Within r2SCAN meta-GGA, D019 GaMn₃(0001) is found to have an E_vac − EF of 4.32 eV.